Calculated properties

At the HSE06 level, interstitial fluorine paired with a substitutional sulfur impurity at the oxygen site (F_i–S_O) in baddeleyite-type HfO2 (remark: S_O–F_i(+3) can rearrange into a lower defect; S_O–F_i can rearrange into a lower defect; the host may rearrange around S_O–F_i(+3)) shows a (3+/2+) triple donor level above the valence band of 1.50 eV and a (3+/2+) triple donor level below the conduction band of 4.18 eV. At the r²SCAN with HSE06 band edges level, a substitutional oxygen impurity at the nitrogen site (O_N) in CuSCN [P63mc] shows a number of unpaired electrons (q = +1) of 0.00, a number of unpaired electrons (q = 0) of 1 and a number of unpaired electrons (q = -1) of 0.00. According to r²SCAN+rVV10 with HSE06 band edges, a magnesium monovacancy (V_Mg) in ordered Mg0.75Cd0.25Te [P-4m2] (site 2f at 0.5 0.5 0.25) has a spectral width of the emission at room temperature (e⁻ capture, initial q = -1) of 0.37 eV. According to r²SCAN+rVV10 with HSE06 band edges, a substitutional manganese impurity at the thorium site (Mn_Th) in ThNI [P4/nmm] (in the growth that favours it most) (remark: further charges may be stable) has a defect formation energy ΔH_D,q (q = +1, E_F = E_V) of 2.04 eV, a defect formation energy ΔH_D,q (q = 0, E_F = E_V) of 2.43 eV, a defect formation energy ΔH_D,q (q = -1, E_F = E_V) of 2.99 eV and a defect formation energy ΔH_D,q (q = -2, E_F = E_V) of 5.78 eV. At the r2SCAN level, the (10-11) facet of ThFe5 intermetallic [P6/mmm] (terminated by Fe over Fe and Fe and, on the other side, terminated by ThFe2 over Fe) shows a mean specific surface energy of 2.06 J/m^2 and a mean tensile surface stress averaged over in-plane directions of 1.1 N/m. According to r²SCAN with HSE06 band edges, a substitutional cerium impurity at the yttrium site (Ce_Y) in YPS4 [I41/acd] (site 8b at 0 0.25 0.12, in the growth that favours it most) has a defect formation energy ΔH_D,q (q = +1, E_F = E_V) of -0.72 eV, a defect formation energy ΔH_D,q (q = 0, E_F = E_V) of 0.21 eV and a defect formation energy ΔH_D,q (q = -1, E_F = E_V) of 3.87 eV. At the r2SCAN level, a neutral nitrogen monovacancy (V_N) in magnesium titanium nitride (Mg4TiN4) [P-1] (site 2i at 0.34 0.32 0.53, N-rich) shows a ΔE_f of 3.56 eV. According to r²SCAN+rVV10 with HSE06 band edges, Mg vacancy in pyrite-type MgTe2 [Pa-3] (remark: further charges may be stable) has a number of unpaired electrons (q = 0) of 0.00, a number of unpaired electrons (q = -1) of 1 and a number of unpaired electrons (q = -2) of 0.00.